Simulation summary

Formula  Space group  System  Method  Remark  Formation energy E_f [eV]
ZnCo2S4  Fd-3m, no. 227  neutral Co interstitial (Co_i), 28-site supercell, all Δμ = 0 relative to the elemental phases  GGA-PBEsol  -  1.39
TiTaWN3  P3m1, no. 156  neutral Ti vacancy (V_Ti), 24-site supercell, all Δμ = 0 relative to the elemental phases  GGA-PBEsol  -  3.28
WMo3SeTe7  P3m1  neutral Te vacancy (site 1 of 7), 36-atom cell, from the pure elements  PET-OMat-S (machine-learned potential)  doubtful: it includes the strain energy of another functional's geometry  2.06
CsKO  F-43m, no. 216  neutral K vacancy (V_K), 48-site supercell, all Δμ = 0 relative to the elemental phases  PET-OMat-S (machine-learned potential)  -  -0.28
SnC  P63mc, no. 186  neutral Sn vacancy (V_Sn) (site 2 of 2), C-rich environment, 32 atoms per supercell  GGA-PBEsol  -  7.75
GeSi7  C2/m  neutral Ge vacancy, 32-atom cell, Ge-rich  PET-OMat-S (machine-learned potential)  doubtful: the cell, or its vacuum, may be too small for this result  3.08
Ga2AlAs3  I-4m2, no. 119  neutral Cu interstitial (Cu_i), +1% biaxial (001) strain, 30-atom supercell, elemental reference states  PET-OMat-S (machine-learned potential)  -  1.37
cubic Laves phase HfZn2  -  neutral O interstitial (O_i), Zn-rich environment, 24 atoms per supercell  MACE-MPA-0 (machine-learned potential)  -  -3.09
β-Si3N4  -  neutral N interstitial (N_i), Si-rich environment, 28 atoms per supercell  GGA-PBE  doubtful: it includes the strain energy of another functional's geometry  7.27
Al3SbP2  Cc, no. 9  neutral P vacancy (V_P) (site 2 of 2), 36-site supercell, all Δμ = 0 relative to the elemental phases  PET-OMat-S (machine-learned potential)  -  3.73
Hf3ZrO8  P1, no. 1  neutral O vacancy (V_O) (site 1 of 8), 36-site supercell, all Δμ = 0 relative to the elemental phases  GGA-PBE  doubtful: it includes the strain energy of another functional's geometry  6.36
Cd5Hg2SeTe6  Imm2, no. 44  neutral antisite Cd on the Hg sublattice (Cd_Hg), 28-site supercell, all Δμ = 0 relative to the elemental phases  r²SCAN  -  -0.76
HfZrCN  P4/mmm, no. 123  neutral Zr vacancy (V_Zr), 32-site supercell, all Δμ = 0 relative to the elemental phases  GGA-PBEsol  -  6.63
hexagonal MoTe2  -  neutral Mo vacancy (V_Mo), +2% biaxial (0001) strain, 24-atom supercell, Te-rich conditions  rev-vdW-DF2  -  2.26
Hf3TiSe8  -  neutral antisite Ti on the Hf sublattice (Ti_Hf) in a sheet, 36-site supercell, all Δμ = 0 relative to the elemental phases  GGA-PBE  -  0.78
SiGe  P63/mmc, no. 194  neutral antisite Ge on the Si sublattice (Ge_Si), Ge-rich environment, 32 atoms per supercell  LDA  doubtful: it includes the strain energy of another functional's geometry  0.03
Ti4Si3Ge  P2/m  neutral Si vacancy (site 2 of 3), 32-atom cell, from the pure elements  PET-OMAD-S (machine-learned potential)  -  1.71
Ge3N4  P31c  neutral N interstitial, 28-atom cell, Ge-rich  PET-OMat-S (machine-learned potential)  -  4.28
Si2N2O  Cmc21, no. 36  neutral O vacancy (V_O), 40-site supercell, all Δμ = 0 relative to the elemental phases  TPSS  doubtful: it includes the strain energy of another functional's geometry  5.65
WMoO2S2  P-6m2  neutral Mo vacancy, 24-atom cell, from the pure elements  r2SCAN+SOC  doubtful: it includes the strain energy of another functional's geometry  4.22
Hf3SnS8  P-3m1, no. 164  neutral Hf vacancy (V_Hf) (site 1 of 2), 36-site supercell, all Δμ = 0 relative to the elemental phases  PBE+D3(BJ)  -  7.33
VW2NbS8  P3m1, no. 156  neutral S vacancy (Vac_S) (site 1 of 8), 36-site supercell, all Δμ = 0 relative to the elemental phases  PBE+D3(BJ)  -  3.59
Cd2HgZnS4  P3m1, no. 156  neutral S vacancy (V_S) (next to 1 Cd and 3 Hg), 32-site supercell, all Δμ = 0 relative to the elemental phases  GGA-PBEsol  -  1.68
Ga2SeS  P-6m2, no. 187  neutral Ga vacancy (V_Ga) (next to 1 Ga and 3 S), 32-site supercell, all Δμ = 0 relative to the elemental phases  PET-OMat-S+D3(BJ) (machine-learned potential)  -  2.99
PbCdSnTe3  P3m1, no. 156  neutral Pb interstitial (Pb_i), 24-site supercell, all Δμ = 0 relative to the elemental phases  PET-OMat-S (machine-learned potential)  -  1.01
TaMoSe3Te  P3m1, no. 156  neutral Se vacancy (V_Se) (site 2 of 3), 24-site supercell, all Δμ = 0 relative to the elemental phases  rVV10  -  3.05
Ta3Nb  Fm-3m, no. 225  neutral Ta vacancy (V_Ta) (next to 8 Ta), Ta-rich environment, 32 atoms per supercell  PET-OMat-S (machine-learned potential)  -  2.75
Hf5Ga3  P63/mcm, no. 193  neutral Hf vacancy (V_Hf) (15-fold site), Ga-rich environment, 32 atoms per supercell  GGA-PBEsol  doubtful: it includes the strain energy of another functional's geometry  3.31
Ga3AlP2As2  P3m1, no. 156  neutral Al interstitial (Al_i), 32-site supercell, all Δμ = 0 relative to the elemental phases  SevenNet-l3i5+D3(BJ) (machine-learned potential)  -  1.51
In2Al2P3As  Cm, no. 8  neutral P vacancy (V_P) (next to 1 Al and 3 In), +0.5% biaxial strain in the (001) plane of the ordered structure, 48-atom supercell, referenced to the pure elements  AM05  doubtful: it includes the strain energy of another functional's geometry  2.72
TiHfCN  R3m  neutral N vacancy, 28-atom cell, from the pure elements  GGA-PBE  -  2.65
GaAl5P6  P3m1, no. 156  neutral Al vacancy (V_Al) (site 5 of 5), 36-site supercell, all Δμ = 0 relative to the elemental phases  PBE+D3  doubtful: it includes the strain energy of another functional's geometry  5.11